First-principles data

TiN(111) bearing a full monolayer of O on the next N sites, one third of them capped with H, vs. amorphous SiO2 at 4.1 OH/nm², initial uptake of tricarbonyl(trimethylenemethane)ruthenium after the inhibitor trimethoxy(propyl)silane (100 Pa; a full layer wherever it stays), precursor pressure at the surface 10 Pa
functional: transition-state theory on r²SCAN+rVV10 (no better than guessing on published processes)
remark: this method missed its lab check on sticking probabilities; first steps on ideal surfaces, not a film's selectivity; one patch of a glass that a learned potential made; the limits are for a further step that takes 1 s or no time; the reference surface relaxed to a lower form; the slab has a lower form; this approach missed its lab check on selectivity
lower limit of the base-10 logarithm of the rate of uptake on oxidised TiN relative to that on SiO2 at 150 °C: -15.1
lower limit of the base-10 logarithm of the rate of uptake on oxidised TiN relative to that on SiO2 at 250 °C: -12.0
lower limit of the base-10 logarithm of the rate of uptake on oxidised TiN relative to that on SiO2 at 350 °C: -6.2
upper limit of the common logarithm of the ratio of the uptake rate on oxidized TiN to that on SiO2 at 150 °C: -10.2
upper limit of the common logarithm of the ratio of the uptake rate on oxidized TiN to that on SiO2 at 250 °C: -6.6
upper limit of the common logarithm of the ratio of the uptake rate on oxidized TiN to that on SiO2 at 350 °C: -1.4